Simulation summary

* interstitial O near the interface of amorphous Al2O3 on amorphous InGaZn4O7, 1.4 Å into the amorphous Al2O3 from interface 2, bonded to 2 Al + 1 In at charge +1, bonded to 2 Al + 1 In at charge -2: TASK (remark: one site in one model; shallow levels aren't counted; the defect moves or rebonds away from this site; its depth differs with its charge) preferred charge state for a Fermi level at the valence band top of amorphous InGaZn4O7 0.00 e, stable charge state with the Fermi level at the conduction band minimum of a-InGaZn4O7 -2 e
* interstitial O near the interface of amorphous HfO2 on amorphous InGaZn4O7, 3.3 Å into the amorphous InGaZn4O7 from interface 1, bonded to 1 O + 2 Zn at charge 0, bonded to 1 Hf + 3 Zn at charge -2: DFT-r2SCAN (remark: one site in one model; shallow levels aren't counted; includes a wider rearrangement of the stack; the defect moves or rebonds away from this site; its depth differs with its charge) preferred charge state for a Fermi level at the valence band top of amorphous InGaZn4O7 0.00 e, stable charge state with the Fermi level at the conduction band minimum of a-InGaZn4O7 -2 e